First-principles data

Compound	Symmetry	Theory	Imaginary dielectric function ε_2 (interband only) at 3 eV	Imaginary dielectric function ε_2 (interband only) at 5 eV
orthorhombic RuCuZn3	Cmcm, no. 63	DFT-r2SCAN	13	8.6